In6TeSe2S3 (Cm), -3.6% uniaxial strain along [100], other dimensions held
functional: HSE06@PBE
calculated minimum direct band gap: 1.269 eV